| Crystal | System | Theory | Remark | Segregation energy from the fifth atomic layer to the top atomic layer (a covered site) (negative if favourable) [eV] | Segregation energy from the fifth atomic layer to the top atomic layer (a threefold site) (negative if favourable) [eV] | Segregation energy from the fifth atomic layer to the third atomic layer (negative if favourable) [eV] |
|---|---|---|---|---|---|---|
| AlN(0001̄) with adsorbed H | neutral P atom on N's site, H coverage of 3/4 monolayer, surface supercell of 1.00 nm² | HSE06-D3(BJ)//r²SCAN+rVV10 | r2SCAN+rVV10 missed its lab check; includes a rearrangement of the surface | -0.90 | -2.23 | -0.08 |